Relaxed structures from a DFT study of Si on Ga's site near the interface of Si3N4 on the polar faces of Al0.25Ga0.75N

They can include metastable forms and reference structures, such as a clean host or a free molecule. Learned potentials proposed many of the starting structures, and made any amorphous part.

A periodic cell (Al20Ga54H21N146Si51, charge -1), relaxed in HSE06:
292
Lattice="11.4786 0 0 -0.4415 11.4701 0 -0.3003 -0.2072 23.7841" pbc="T T T"
H 7.189 10.368 0.034
N 10.164 1.212 0.469
N 0.037 6.647 0.537
N 9.165 4.407 0.679
N 1.584 0.44 0.83
N 6.96 1.963 0.819
N 3.814 2.744 0.814
N 0.748 3.542 0.825
N 6.086 5.022 0.764
N 2.093 8.93 0.843
N 10.527 9.697 0.823
N 4.262 11.088 0.768
N 8.308 7.372 0.926
N 5.261 8.025 0.864
N 3.088 5.84 0.963
N 7.425 10.434 1.013
Ga 8.714 2.491 1.266
Ga 10.14 7.872 1.344
Al 9.21 10.984 1.32
Ga 3.276 0.927 1.398
Al 0.384 1.688 1.394
Ga 5.666 3.186 1.408
Ga 10.947 4.877 1.403
Ga 1.782 7.088 1.407
Ga 3.908 9.304 1.447
Al 0.804 10.244 1.392
Ga 6.475 0.272 1.483
Ga 2.563 4.125 1.458
Ga 7.83 5.573 1.45
Al 4.76 6.271 1.454
Ga 6.982 8.631 1.542
N 0.292 1.807 3.238
N 9.17 10.95 3.235
N 3.353 1.076 3.318
N 8.733 2.511 3.268
N 10.951 4.884 3.311
N 10.118 7.872 3.302
N 3.992 9.181 3.332
N 0.825 10.171 3.31
N 6.413 0.174 3.422
N 5.631 3.308 3.366
N 2.543 4.116 3.403
N 7.825 5.546 3.372
N 4.841 6.29 3.373
N 1.742 7.183 3.398
N 6.976 8.596 3.451
Ga 10.113 1.256 3.913
Ga 6.947 1.979 3.94
Ga 0.784 3.491 3.929
Ga 9.202 4.275 3.942
Al 3.033 5.868 3.919
Ga 10.522 9.701 3.917
Ga 3.845 2.801 3.974
Al 6.091 5.03 3.975
Ga -0.012 6.636 3.993
Ga 8.354 7.34 3.975
Al 5.261 8.025 4.001
Al 2.229 8.968 4.032
Ga 7.401 10.44 3.972
Ga 4.168 11.016 4.106
Si 2.227 -0.019 4.154
N 1.727 0.435 5.827
N 10.097 1.218 5.887
N 6.993 1.949 5.919
N 3.896 2.733 5.928
N 0.782 3.541 5.909
N 9.259 4.292 5.901
N 6.117 5.028 5.866
N 3.012 5.829 5.857
N 8.349 7.351 5.918
N 5.21 8.111 5.894
N 10.558 9.65 5.879
N 7.44 10.442 5.932
N -0.024 6.55 5.95
N 2.185 8.803 5.953
N 4.426 11.109 6.082
Ga 0.394 1.728 6.484
Ga 8.771 2.491 6.5
Ga 5.671 3.244 6.529
Ga 2.571 4.037 6.509
Al 10.99 4.791 6.509
Ga 7.884 5.547 6.492
Ga 4.783 6.307 6.513
Al 1.731 7.065 6.5
Ga 10.127 7.869 6.525
Ga 6.988 8.635 6.502
Al 3.914 9.345 6.55
Ga 9.227 10.911 6.532
Al 6.582 0.203 6.553
Ga 3.502 0.942 6.58
Ga 0.859 10.105 6.556
N 11.001 4.778 8.415
N 7.838 5.543 8.435
N 1.734 7.073 8.397
N 3.939 9.306 8.442
N 6.566 0.209 8.465
N 3.434 0.989 8.535
N 0.437 1.682 8.492
N 8.772 2.494 8.454
N 5.641 3.272 8.496
N 2.622 3.995 8.481
N 4.838 6.301 8.481
N 10.119 7.902 8.475
N 6.959 8.615 8.455
N 0.862 10.181 8.523
N 9.228 10.903 8.494
Ga 9.211 4.3 9.021
Al 6.118 5.021 9.047
Ga -0.031 6.587 9.023
Ga 8.327 7.349 9.011
Al 5.24 8.072 9.035
Ga 10.108 1.227 9.087
Ga 6.999 1.993 9.093
Al 3.908 2.749 9.101
Ga 0.852 3.497 9.107
Ga 3.033 5.798 9.09
Ga 2.167 8.837 9.109
Ga 7.447 10.396 9.088
Ga 4.333 11.119 9.058
Al 1.727 0.446 9.161
Ga 10.572 9.683 9.184
N 6.138 4.992 10.946
N 8.353 7.372 10.924
N 5.224 8.072 10.925
N 10.082 1.288 11.042
N 3.913 2.757 11.004
N 9.206 4.306 10.95
N 2.974 5.832 11.041
N -0.011 6.632 10.951
N 4.277 11.038 11.007
N 1.696 0.444 11.088
N 7.05 1.975 11.07
N 0.829 3.486 11.117
N 2.185 8.797 11.081
N 7.444 10.4 11.056
N 10.569 9.745 11.209
Ga 10.979 4.855 11.519
Ga 6.477 0.16 11.59
Al 0.364 1.702 11.639
Al 8.8 2.571 11.572
Ga 5.68 3.221 11.626
Ga 7.872 5.611 11.576
Ga 4.792 6.261 11.557
Ga 10.106 7.891 11.601
Ga 6.995 8.585 11.565
Al 3.936 9.255 11.595
Ga 3.487 0.956 11.699
Al 1.676 7.062 11.675
Ga 9.145 11.021 11.744
Ga 2.611 4.048 11.776
Ga 0.951 10.109 11.861
H 0.246 1.508 13.219
H 3.722 1.116 13.285
N 6.103 0.021 13.426
N 8.955 2.941 13.38
N 10.803 5.195 13.451
N 8.084 5.762 13.494
N 5.015 6.098 13.457
N 1.392 7.153 13.549
N 9.99 7.808 13.495
N 6.981 8.269 13.454
N 4.058 8.682 13.554
N 5.574 3.136 13.735
N 2.95 4.277 13.657
N 9.026 0.005 13.81
N 1.574 9.83 13.817
H 6.543 3.392 13.95
H -0.012 4.531 13.875
Si 9.161 4.561 13.924
H 4.265 9.615 13.943
Si 8.395 7.404 14.008
Si 5.489 7.609 14.041
Si -0.215 6.836 14.113
Si 4.55 4.649 14.215
H 0.456 2.647 14.306
Si 2.383 8.345 14.313
H 9.323 10.983 14.361
Si 5.614 1.351 14.452
Si 6.961 11.196 14.49
Si 8.848 1.725 14.565
N 0.558 3.388 15.009
N 7.268 1.392 15.149
Si 2.176 3.909 15.124
Si 0.9 10.604 15.112
N 1.531 0.805 15.379
N 10.677 10.655 15.533
N 9.208 4.315 15.592
N 3.37 2.748 15.705
N 8.461 7.855 15.715
N 4.663 0.479 15.769
N 10.106 1.839 15.766
N 5.687 7.659 15.753
N 6.59 10.184 15.789
N 4.697 4.841 15.946
N -0.39 6.79 15.866
Si 10.621 3.46 16.025
N 2.807 8.05 16.005
Si -0.092 0.811 16.139
Si 3.027 1.187 16.142
H 9.043 5.106 16.198
N 1.942 5.259 16.25
Si 7.033 8.594 16.293
Si 9.804 7.585 16.749
Si 4.371 7.937 16.745
N 1.283 10.024 16.75
Si 4.529 3.352 16.841
Si 5.27 10.874 16.778
H 6.411 2.065 16.924
Si 0.487 5.755 17.007
Si 3.435 5.404 17.054
Si -0.366 10.204 17.154
Si 2.508 9.165 17.448
N 4.24 9.583 17.373
N 11.066 4.22 17.465
N 5.685 2.368 17.576
H 6.813 6.06 17.693
N 2.588 1.367 17.783
N 10.296 8.92 17.788
N -0.145 0.319 17.861
N 9.401 6.437 17.944
N 4.05 6.712 17.949
N 6.839 0.131 18.033
N 7.076 8.778 18.008
N 3.49 4.016 18.055
H 2.035 0.63 18.193
N 0.601 6.755 18.438
H 8.738 2.151 18.535
Si 7.929 6.001 18.651
Si 7.361 10.371 18.736
Si 2.67 2.741 18.794
Si 10.061 3.899 18.905
Si 5.895 1.292 19.01
N 9.652 2.217 18.97
N 8.355 4.437 19.197
Si 10.567 6.522 19.23
N 2.106 8.853 19.183
Si 10.364 0.693 19.282
N 8.973 10.681 19.349
Si 10.102 9.306 19.488
Si 6.498 8.134 19.574
Si 4.271 6.289 19.671
N 4.975 -0.054 19.805
N 1.297 3.042 19.816
Si 1.599 7.274 19.79
N 10.93 4.987 19.927
N 3.822 2.302 19.965
N 5.423 4.916 20.013
N 2.562 5.871 20.122
N 7.495 6.869 20.099
N 4.89 7.935 20.12
N 6.397 2.496 20.218
N 9.891 7.783 20.169
N 6.635 9.763 20.174
Si 7.106 4.064 20.296
N 2.134 0.333 20.35
N -0.029 9.901 20.431
Si 1.715 10.077 20.421
Si 1.121 4.667 20.471
Si 4.894 3.38 20.604
Si 3.767 0.743 20.652
Si 4.779 9.756 20.656
Si 1.122 1.611 20.905
N 10.985 0.943 20.998
H -0.387 10.712 20.951
Si 8.69 7.378 21.324
H 0.148 8.231 21.346
N 0.691 7.371 21.395
N 3.136 9.908 21.511
Si 7.256 10.099 21.778
N 8.367 0.281 22.015
N 7.348 4.326 22.031
N 0.768 4.841 22.178
N 9.543 6.034 22.211
N 8.191 8.745 22.172
N 4.064 0.96 22.323
N 4.506 3.658 22.254
N 5.521 10.166 22.253
H 7.566 0.819 22.363
Si 9.803 1.26 22.398
N 1.671 2.325 22.375
N 10.107 3.041 22.375
H 5.475 6.137 22.386
Si -0.169 6.25 22.507
Si 8.957 4.406 22.696
Si 5.765 4.749 22.798
Si 4.04 10.849 22.812
Si 3.415 2.434 22.886
Si 0.366 3.36 22.897
H 5.025 7.833 23.631
H 1.839 8.7 23.607
H 10.17 9.468 23.586
H 7.959 7.319 23.7

A periodic cell (Al20Ga54H21N146Si51, charge -1), relaxed in HSE06:
292
Lattice="11.4786 0 0 -0.4415 11.4701 0 -0.3003 -0.2072 23.7841" pbc="T T T"
H 7.276 10.329 0.019
N 10.174 1.172 0.357
N 0.044 6.654 0.522
N 0.799 3.603 0.741
N 9.17 4.416 0.676
N 7.003 1.994 0.808
N 3.822 2.706 0.846
N 6.087 5.029 0.78
N 4.28 11.095 0.788
N 8.319 7.385 0.934
N 5.25 8.055 0.931
N 2.11 8.944 0.903
N 10.591 9.701 0.876
N 1.583 0.474 1.012
N 3.104 5.836 0.974
N 7.468 10.434 1.003
Al 0.323 1.768 1.259
Ga 8.772 2.513 1.327
Ga 10.162 7.869 1.349
Al 9.258 10.991 1.296
Ga 6.537 0.296 1.432
Ga 5.685 3.183 1.417
Ga 2.572 4.115 1.439
Ga 10.947 4.807 1.44
Ga 1.776 7.069 1.381
Ga 3.312 0.906 1.496
Ga 7.841 5.58 1.453
Al 4.767 6.279 1.47
Ga 3.906 9.34 1.518
Al 0.842 10.25 1.512
Ga 7 8.645 1.554
N 11.178 2.352 2.823
N 9.224 10.966 3.221
N 8.608 2.539 3.323
N 10.92 4.989 3.333
N 10.115 7.926 3.312
N 6.5 0.195 3.382
N 5.571 3.309 3.375
N 2.53 4.047 3.389
N 7.805 5.567 3.374
N 4.819 6.323 3.388
N 1.739 7.132 3.382
N 3.921 9.301 3.442
N 0.951 10.159 3.44
N 3.403 0.865 3.48
N 6.957 8.623 3.462
Ga 10.088 1.302 3.885
Ga 0.723 3.499 3.888
Ga 9.197 4.28 3.931
Al 3.023 5.815 3.911
Ga 10.566 9.727 3.95
Ga 6.907 2.011 3.967
Ga 3.819 2.731 4.003
Al 6.072 5.039 3.975
Ga -0.038 6.675 4.007
Ga 8.348 7.356 3.974
Al 5.234 8.063 4.024
Al 2.177 8.845 4.029
Ga 7.463 10.452 3.965
Si 1.673 0.451 4.067
Ga 4.348 11.108 4.063
N 3.005 5.814 5.849
N 1.802 0.357 5.922
N 10.115 1.219 5.866
N 6.973 1.94 5.94
N 3.892 2.721 5.947
N 0.773 3.515 5.882
N 9.255 4.293 5.901
N 6.111 5.024 5.865
N 8.349 7.352 5.918
N 5.212 8.107 5.907
N 2.198 8.809 5.927
N 10.562 9.648 5.903
N 7.446 10.446 5.926
N -0.019 6.558 5.963
N 4.408 11.094 6.014
Al 6.572 0.193 6.549
Ga 0.427 1.69 6.476
Ga 8.773 2.487 6.485
Ga 5.663 3.247 6.541
Ga 2.557 4.022 6.503
Al 10.991 4.782 6.496
Ga 7.883 5.545 6.486
Ga 4.779 6.298 6.512
Al 1.737 7.061 6.499
Ga 10.123 7.867 6.535
Ga 6.995 8.635 6.502
Al 3.919 9.337 6.543
Ga 9.234 10.919 6.532
Ga 3.514 0.929 6.6
Ga 0.867 10.084 6.582
N 8.771 2.486 8.444
N 11.004 4.771 8.406
N 7.835 5.54 8.43
N 1.74 7.073 8.392
N 3.937 9.309 8.433
N 6.553 0.196 8.454
N 0.442 1.671 8.489
N 5.638 3.271 8.503
N 2.619 3.987 8.476
N 4.835 6.298 8.478
N 10.115 7.896 8.482
N 6.958 8.613 8.453
N 0.861 10.16 8.547
N 9.227 10.901 8.493
N 3.45 0.983 8.555
Ga 9.21 4.294 9.009
Al 6.117 5.019 9.048
Ga -0.03 6.582 9.016
Ga 8.324 7.343 9.01
Al 5.238 8.069 9.03
Ga 10.111 1.225 9.083
Ga 6.996 1.986 9.083
Al 3.907 2.746 9.107
Ga 0.85 3.487 9.103
Ga 3.031 5.79 9.087
Ga 2.17 8.83 9.121
Ga 7.446 10.393 9.085
Ga 4.331 11.112 9.079
Al 1.733 0.434 9.16
Ga 10.568 9.677 9.191
N 9.204 4.303 10.94
N 6.137 4.989 10.944
N -0.01 6.628 10.945
N 8.35 7.369 10.921
N 5.221 8.07 10.919
N 10.081 1.285 11.038
N 3.911 2.755 11.008
N 2.972 5.827 11.037
N 4.276 11.03 11.018
N 1.697 0.44 11.089
N 7.048 1.969 11.06
N 0.827 3.482 11.114
N 2.188 8.79 11.087
N 7.442 10.399 11.051
N 10.565 9.742 11.213
Ga 10.976 4.85 11.512
Ga 6.478 0.157 11.592
Al 0.362 1.697 11.637
Al 8.798 2.568 11.562
Ga 5.68 3.218 11.623
Ga 7.871 5.608 11.571
Ga 4.79 6.258 11.554
Ga 10.104 7.886 11.596
Ga 6.992 8.583 11.56
Al 3.936 9.249 11.603
Ga 3.485 0.954 11.703
Al 1.675 7.056 11.674
Ga 9.142 11.019 11.744
Ga 2.608 4.045 11.775
Ga 0.95 10.105 11.86
H 0.242 1.506 13.217
H 3.72 1.116 13.289
N 6.102 0.022 13.426
N 8.949 2.94 13.37
N 10.799 5.192 13.443
N 6.976 8.268 13.448
N 8.079 5.76 13.488
N 5.013 6.096 13.453
N 1.388 7.149 13.547
N 9.986 7.804 13.49
N 4.056 8.68 13.554
N 5.573 3.136 13.732
N 2.948 4.278 13.655
N 9.023 0.005 13.804
N 1.575 9.827 13.81
H 6.542 3.393 13.947
H -0.016 4.528 13.868
Si 9.156 4.559 13.917
H 4.263 9.612 13.944
Si 8.391 7.403 14.002
Si 5.487 7.607 14.038
Si -0.22 6.833 14.108
Si 4.548 4.648 14.211
H 0.456 2.649 14.301
Si 2.379 8.342 14.31
H 9.323 10.985 14.355
Si 5.614 1.353 14.45
Si 6.96 11.197 14.489
Si 8.846 1.725 14.557
N 0.557 3.389 15.004
N 7.268 1.394 15.147
Si 2.174 3.91 15.122
Si 0.901 10.605 15.103
N 1.533 0.806 15.37
N 10.677 10.657 15.517
N 9.201 4.311 15.584
N 3.369 2.75 15.703
N 5.683 7.66 15.748
N 8.455 7.856 15.707
N 4.663 0.482 15.765
N 10.106 1.84 15.752
N 6.588 10.186 15.788
N 4.696 4.843 15.942
N -0.397 6.788 15.859
Si 10.617 3.461 16.016
N 2.803 8.05 16.002
Si -0.092 0.812 16.124
Si 3.027 1.188 16.137
H 9.036 5.102 16.19
N 1.939 5.259 16.25
Si 7.028 8.594 16.288
Si 9.797 7.585 16.741
Si 4.368 7.938 16.741
N 1.278 10.025 16.74
Si 4.53 3.354 16.838
Si 5.266 10.877 16.776
H 6.41 2.064 16.929
Si 0.481 5.756 17.001
Si 3.434 5.405 17.051
Si -0.372 10.205 17.14
Si 2.503 9.168 17.441
N 4.234 9.586 17.366
N 11.057 4.223 17.455
N 5.684 2.372 17.578
H 6.797 6.064 17.696
N -0.149 0.322 17.844
N 2.592 1.367 17.78
N 10.289 8.921 17.774
N 9.387 6.439 17.935
N 4.052 6.713 17.943
N 6.826 0.133 18.032
N 7.066 8.777 18.003
N 3.493 4.017 18.053
H 2.038 0.63 18.188
N 0.589 6.761 18.428
H 8.718 2.157 18.508
Si 7.917 6.007 18.65
Si 7.349 10.371 18.729
Si 2.674 2.741 18.79
N 9.634 2.221 18.939
Si 10.041 3.904 18.89
Si 5.885 1.296 19.016
N 8.337 4.442 19.195
Si 10.554 6.527 19.221
N 2.101 8.859 19.173
Si 10.35 0.7 19.255
N 8.963 10.684 19.326
Si 10.091 9.311 19.473
Si 6.485 8.135 19.569
Si 4.261 6.29 19.668
N 4.966 -0.054 19.811
N 1.296 3.049 19.799
Si 1.588 7.284 19.779
N 10.916 4.99 19.907
N 3.817 2.301 19.97
N 5.405 4.917 20.031
N 2.551 5.879 20.099
N 7.485 6.874 20.099
N 4.877 7.936 20.117
N 6.388 2.499 20.228
N 9.878 7.791 20.157
N 6.618 9.762 20.165
N 2.127 0.332 20.342
Si 7.092 4.072 20.302
Si 1.114 4.681 20.433
N -0.041 9.909 20.415
Si 1.705 10.077 20.413
Si 4.884 3.378 20.624
Si 3.758 0.74 20.656
Si 4.765 9.753 20.656
Si 1.114 1.614 20.882
H -0.398 10.729 20.921
N 10.974 0.953 20.96
Si 8.683 7.39 21.321
H 0.139 8.247 21.33
N 0.684 7.388 21.379
N 3.121 9.902 21.514
Si 7.243 10.113 21.761
N 8.332 0.304 21.938
N 7.337 4.34 22.036
N 0.776 4.868 22.131
H 7.526 0.86 22.237
N 9.538 6.047 22.204
N 8.185 8.764 22.163
N 4.049 0.944 22.331
Si 9.777 1.267 22.348
N 10.102 3.058 22.343
N 4.497 3.643 22.28
N 5.509 10.157 22.255
N 1.661 2.311 22.361
H 5.443 6.134 22.407
Si -0.17 6.263 22.497
Si 8.954 4.415 22.693
Si 0.369 3.393 22.838
Si 5.754 4.748 22.813
Si 4.031 10.837 22.82
Si 3.404 2.409 22.907
H 10.327 9.498 23.639
H 7.973 7.333 23.708
H 4.977 7.894 23.696
H 1.852 8.754 23.666

A periodic cell (Al20Ga54H21N146Si51, net moment 1 μB), relaxed in HSE06:
292
Lattice="11.4786 0 0 -0.4415 11.4701 0 -0.3003 -0.2072 23.7841" pbc="T T T"
H 7.273 10.325 0.02
N 10.21 1.194 0.478
N 0.045 6.635 0.523
N 9.174 4.411 0.67
N 6.994 1.985 0.802
N 3.826 2.708 0.838
N 0.748 3.507 0.844
N 6.088 5.029 0.764
N 4.297 11.082 0.776
N 1.639 0.414 0.908
N 8.306 7.378 0.917
N 5.239 8.044 0.91
N 2.111 8.915 0.877
N 10.571 9.689 0.856
N 3.095 5.812 0.973
N 7.462 10.424 1.006
Ga 8.752 2.495 1.242
Al 0.414 1.66 1.339
Ga 10.145 7.853 1.33
Al 9.242 10.976 1.315
Ga 6.536 0.283 1.421
Ga 3.348 0.89 1.415
Ga 5.689 3.193 1.393
Ga 10.948 4.873 1.392
Ga 7.838 5.576 1.438
Ga 1.779 7.055 1.373
Al 0.838 10.216 1.429
Ga 2.572 4.098 1.452
Al 4.764 6.27 1.453
Ga 6.986 8.632 1.541
Ga 3.904 9.33 1.494
N 9.216 10.94 3.235
N 0.484 1.635 3.329
N 8.817 2.509 3.257
N 10.978 4.823 3.311
N 10.123 7.858 3.296
N 6.489 0.215 3.37
N 3.34 0.917 3.425
N 5.643 3.305 3.356
N 2.571 4.064 3.401
N 7.826 5.548 3.364
N 4.825 6.331 3.373
N 1.725 7.151 3.373
N 6.944 8.617 3.449
N 3.896 9.326 3.42
N 0.899 10.245 3.392
Si 1.698 0.451 3.937
Ga 10.105 1.226 3.947
Ga 7.004 2.014 3.933
Al 3.038 5.848 3.915
Ga 10.527 9.667 3.944
Ga 3.883 2.766 3.994
Ga 0.819 3.513 3.978
Ga 9.205 4.286 3.958
Al 6.086 5.052 3.973
Ga -0.032 6.601 3.994
Ga 8.334 7.348 3.978
Al 5.218 8.077 4.016
Al 2.151 8.879 4.009
Ga 7.433 10.439 3.972
Ga 4.324 11.135 4.041
N 1.693 0.463 5.735
N 2.997 5.847 5.843
N 10.099 1.223 5.892
N 6.985 1.957 5.904
N 3.89 2.751 5.926
N 0.777 3.542 5.922
N 9.252 4.303 5.908
N 6.104 5.042 5.857
N -0.029 6.557 5.943
N 8.333 7.362 5.914
N 5.189 8.131 5.893
N 2.164 8.859 5.899
N 10.535 9.653 5.884
N 7.415 10.458 5.923
N 4.359 11.131 5.983
Al 6.545 0.216 6.537
Ga 3.457 0.969 6.548
Ga 0.377 1.742 6.54
Ga 8.76 2.501 6.512
Ga 5.67 3.26 6.535
Ga 2.57 4.06 6.528
Al 10.98 4.803 6.527
Ga 7.872 5.559 6.5
Ga 4.773 6.32 6.516
Al 1.721 7.093 6.492
Ga 10.111 7.868 6.535
Ga 6.975 8.644 6.509
Al 3.897 9.362 6.53
Ga 0.826 10.142 6.532
Ga 9.202 10.915 6.549
N 6.531 0.216 8.437
N 10.994 4.788 8.42
N 7.824 5.553 8.436
N 1.727 7.098 8.379
N 3.923 9.328 8.414
N 3.41 0.999 8.501
N 0.425 1.691 8.502
N 8.758 2.5 8.453
N 5.627 3.283 8.491
N 2.612 4.01 8.482
N 4.825 6.316 8.475
N 10.107 7.91 8.474
N 6.944 8.626 8.451
N 0.849 10.203 8.496
N 9.207 10.913 8.496
Ga 9.198 4.31 9.028
Ga -0.038 6.602 9.026
Ga 8.313 7.358 9.018
Al 5.223 8.088 9.033
Ga 10.089 1.234 9.103
Ga 6.98 1.999 9.092
Al 3.895 2.758 9.1
Ga 0.844 3.512 9.126
Al 6.104 5.033 9.054
Ga 3.022 5.817 9.093
Ga 2.153 8.859 9.105
Ga 7.422 10.408 9.089
Ga 4.307 11.133 9.063
Al 1.716 0.454 9.169
Ga 10.559 9.694 9.186
N 6.126 4.999 10.947
N -0.017 6.639 10.949
N 8.342 7.379 10.926
N 5.21 8.084 10.919
N 10.071 1.295 11.046
N 3.901 2.76 10.998
N 9.195 4.312 10.951
N 2.964 5.841 11.039
N 4.262 11.048 11.002
N 1.685 0.45 11.085
N 7.038 1.98 11.062
N 0.82 3.492 11.123
N 2.176 8.806 11.072
N 7.429 10.411 11.051
N 10.56 9.753 11.205
Ga 10.968 4.863 11.524
Ga 6.463 0.168 11.593
Al 0.353 1.706 11.647
Al 8.787 2.578 11.575
Ga 5.668 3.226 11.627
Ga 7.86 5.618 11.582
Ga 4.782 6.27 11.56
Ga 10.098 7.899 11.601
Ga 6.983 8.594 11.566
Al 3.925 9.264 11.601
Ga 3.473 0.965 11.707
Al 1.668 7.071 11.675
Ga 2.604 4.055 11.78
Ga 9.133 11.026 11.752
Ga 0.941 10.115 11.866
H 0.24 1.507 13.225
H 3.697 1.119 13.288
N 6.096 0.027 13.427
N 8.944 2.944 13.381
N 10.797 5.197 13.451
N 8.077 5.765 13.496
N 5.009 6.102 13.456
N 1.388 7.156 13.547
N 9.987 7.81 13.494
N 6.976 8.273 13.453
N 4.055 8.685 13.554
N 5.571 3.137 13.733
N 2.951 4.277 13.657
N 9.02 0.006 13.809
N 1.576 9.831 13.812
H 6.542 3.392 13.942
H -0.017 4.532 13.875
Si 9.154 4.563 13.928
H 4.26 9.618 13.945
Si 8.392 7.407 14.007
Si 5.486 7.612 14.043
Si -0.219 6.838 14.113
Si 4.55 4.651 14.216
H 0.454 2.65 14.305
Si 2.381 8.345 14.314
H 9.318 10.983 14.358
Si 5.614 1.356 14.459
Si 6.956 11.196 14.489
Si 8.844 1.726 14.566
N 0.558 3.39 15.008
Si 2.177 3.907 15.124
Si 0.903 10.605 15.107
N 7.266 1.392 15.153
N 1.533 0.807 15.377
N 10.678 10.654 15.524
N 9.206 4.315 15.595
N 3.373 2.747 15.707
N 8.461 7.854 15.714
N 4.663 0.479 15.771
N 10.106 1.84 15.762
N 5.686 7.657 15.754
N 6.587 10.182 15.788
N 4.701 4.84 15.947
N -0.389 6.788 15.864
Si 10.62 3.46 16.024
N 2.807 8.048 16.006
Si -0.092 0.81 16.128
Si 3.028 1.186 16.143
H 9.042 5.105 16.202
N 1.946 5.255 16.253
Si 7.032 8.592 16.29
Si 9.804 7.582 16.746
Si 4.371 7.934 16.747
N 1.284 10.023 16.745
Si 4.535 3.35 16.842
Si 5.269 10.871 16.777
H 6.415 2.061 16.928
Si 0.489 5.753 17.003
Si 3.438 5.399 17.055
Si -0.367 10.201 17.143
Si 2.508 9.165 17.444
N 4.24 9.581 17.375
N 11.068 4.218 17.465
N 5.69 2.366 17.581
H 6.811 6.055 17.697
N -0.143 0.316 17.85
N 2.593 1.362 17.788
N 10.298 8.917 17.784
N 9.402 6.434 17.943
N 6.841 0.126 18.033
N 4.052 6.708 17.952
N 7.078 8.774 18.006
N 3.498 4.012 18.061
H 2.03 0.628 18.188
N 0.604 6.75 18.436
H 8.748 2.15 18.503
Si 7.932 5.998 18.651
Si 7.366 10.366 18.731
Si 2.677 2.737 18.795
Si 10.062 3.896 18.903
Si 5.904 1.286 19.011
N 9.65 2.214 18.965
N 8.356 4.435 19.201
Si 10.57 6.518 19.227
N 2.111 8.849 19.181
Si 10.366 0.691 19.263
N 8.977 10.678 19.346
Si 10.108 9.303 19.483
Si 6.501 8.13 19.568
Si 4.272 6.284 19.672
N 4.983 -0.06 19.815
N 1.306 3.037 19.822
Si 1.604 7.268 19.781
N 10.935 4.982 19.931
N 3.817 2.298 19.98
N 5.421 4.911 20.032
N 2.563 5.865 20.125
N 7.497 6.866 20.1
N 4.894 7.931 20.121
N 6.397 2.49 20.227
N 9.895 7.78 20.167
N 6.641 9.758 20.172
Si 7.104 4.06 20.293
N 2.142 0.322 20.356
N -0.025 9.894 20.433
Si 1.719 10.066 20.42
Si 1.128 4.661 20.469
Si 4.895 3.372 20.615
Si 3.772 0.736 20.654
Si 4.785 9.744 20.653
Si 1.13 1.604 20.896
H -0.382 10.709 20.944
N 10.993 0.942 20.976
Si 8.692 7.377 21.318
H 0.149 8.22 21.341
N 0.697 7.362 21.39
N 3.14 9.891 21.518
Si 7.265 10.093 21.77
N 8.381 0.274 22.02
N 7.345 4.328 22.032
N 0.772 4.824 22.185
N 9.545 6.03 22.207
N 8.2 8.742 22.178
H 7.576 0.836 22.315
N 4.065 0.942 22.334
N 4.506 3.644 22.273
N 5.531 10.152 22.259
Si 9.829 1.243 22.37
N 1.667 2.298 22.39
N 10.108 3.029 22.382
H 5.458 6.14 22.393
Si -0.168 6.239 22.485
Si 8.957 4.405 22.683
Si 5.763 4.751 22.791
Si 4.049 10.829 22.803
Si 3.417 2.413 22.893
Si 0.362 3.342 22.895
H 1.858 8.716 23.639
H 10.258 9.478 23.615
H 7.955 7.338 23.691
H 4.969 7.888 23.675
